Calculated properties

At the r²SCAN level, an undercoordinated C atom with three Si neighbours near the interface of 4H-SiC/SiO2 on the polar faces of the 4H-SiC (0.8 Å into the 4H-SiC from interface 2, the C face, (000-1), of 4H-SiC against SiO2, total charge 0, reaction: C• + H2S → C-SH + H) (remark: one path at one site in one model; the bonds that change differ from those named; the end is hardly a minimum; not checked against measurements) shows a ΔE_FS vs. DB⁰ + H2S(g) of 2.59 eV.